r²SCAN+rVV10 gives Y₃GaTe₂ (space group C2/m, No. 12) an E_form of -1.34 eV per atom.
r2SCAN predicts that a (101̄)-oriented surface of V₃CrC (space group C2/m, No. 12) (NM calculation) has a work function Φ of 3.75 eV.
r2SCAN predicts that AlGeO₃ (space group P3̄1m, No. 162) (remark: with most of the surface rearranged) has an elongation of the Wulff shape of 1, a degree of flatness of the equilibrium particle shape of 1.025, a surface area fraction of the dominant form on the equilibrium crystal shape of 37 %, a weighted surface energy of the Wulff shape of 1.49 J/m2, a formation energy ΔE_f for a 5 nm crystallite of -2.328 eV per atom and an ECS sphericity of 0.97.
r²SCAN+rVV10 gives La₂ZnSb₄ (space group P4̄m2, No. 115) a bulk modulus K of 63 GPa.
r2SCAN predicts that the (20-1) surface of Hf4BN2 (space group C2/m) has a specific surface energy of 2.15 J/m2.
r²SCAN+U+rVV10 gives Fe2Al2Se5 (space group Cm) an exfoliation energy per unit area of 15.4 meV Å⁻² and an exfoliation energy excluding the vdW contribution of 2.57 meV Å⁻².
HSE06 gives Cu₂ZnGeTe₂S₂ (space group C2, No. 5) a computed direct band gap of 1.06 eV and a computed E_g^SOC of 0.96 eV.
RPBE predicts that the (10-11) surface of Pd3Ag5 (space group R-3m) (remark: on the PdAg side of (10−11), next to Ag and Pd) has a dissociative adsorption barrier of gas-phase O₂ (RPBE) of 0.87 eV, a RPBE energy barrier for O₂ dissociation from the molecularly adsorbed state of 1.15 eV, an E_TS for O₂ dissociation in RPBE of 0.87 eV and an E_ads(dissociated O₂, adjacent fragments, RPBE) of 0.45 eV.
PBEsol gives a (221)-oriented surface of HfZn₂Al (space group P4/mmm, No. 123) a work function Φ of 4.18 eV.
RPBE predicts that Tb₂Pd₅Ge₂ (space group C2/m, No. 12) (slab: large) (remark: −1.71 eV on another face) has an E_ads(O) from RPBE of -1.15 eV.
PBE0 predicts that CaZrV2O8 (space group I-4m2) has a computed direct band gap of 4.83 eV, a theoretical density of 4.00 g/cm3 and an energy relative to the most stable decomposition products of 13 meV per atom.
r²SCAN+D4 gives HfTa₂Te₆ (space group P3̄1m, No. 162) an E_form of -0.57 eV per atom.
HSE06+D3 predicts that AgMgGaTe₃ (space group P4̄, No. 81) has a computed direct band gap of 1.62 eV, a computed E_g^SOC of 1.37 eV, a theoretical density of 5.37 g/cm3 and an energy relative to the most stable decomposition products of 41 meV per atom.
r²SCAN+rVV10 predicts that a (001)-oriented surface of CuV₂Te₄ (space group Pm, No. 6) has a specific surface energy of 0.52 J/m2.
r2SCAN predicts that V2Ru3In (space group P4/mmm) has an E_form of -0.30 eV per atom.
r2SCAN gives Y₂MnOs₃ (space group P6₃/mmc, No. 194) a stabilization energy of the lowest collinear or noncollinear state relative to the ferromagnet of 60 meV per magnetic atom.